formula; space group; system; functional; remark; calculated energy gap [eV]
tetragonal Ir4Co5(100) surface; No. 139; 7.7 Å thin film; HSE06; -; 0.0
tetragonal ordered Sr0.8Ca0.2O(110) surface; No. 87; 22.6 Å thin film; r2SCAN-L; -; 2.4
orthorhombic Sr3Pd6Sn3As2P; No. 42; -; optB88-vdW; -; 0.0
cobalt diselenide; -; (001) surface slab, around 10 angstroms thick, outermost selenium swapped out for tellurium; r2SCAN; -; 0.0
Mg2Cd3Se3Te2; R3m; (11-20) surface, 4.4 Å film; HSE06; -; 3.1
CsCl-type YAl; -; -; HSEsol; -; 0.0
orthorhombic In4GaAs2Sb3(100) surface; No. 44; 8.9 Å thin film; HSE06; -; 1.2
monoclinic Ge2BiSb3Te8; No. 6; -; r2SCANh; -; 0.8
Y2Ge3N4O3; -; (100) surface slab, slab thickness of about 8 Å, indexed in the ordered cell, N atoms nearest the surface replaced with As; HSE06; -; 1.1
tetragonal PdFeOTe(100) surface; No. 129; 5.8 Å thin film; HISS; -; 0.0
tetragonal Hf2TiRu; No. 123; -; WC; -; 0.0
monoclinic Mg8Sn2Se5STe4; No. 6; -; HSE03; -; 0.7
orthorhombic ordered GeSe0.5Te0.5; No. 26; -; HSE06; -; 1.1
tetragonal FeCuO; No. 129; -; optB86b-vdW; not the ground state; 0.0
tetragonal MnFe2PdNi2(110) surface; No. 99; 3.7 Å thin film; r2SCAN; -; 0.0
tetragonal CsRbBr2F2(100) surface; No. 107; 6.2 Å thin film; HSE06; -; 2.5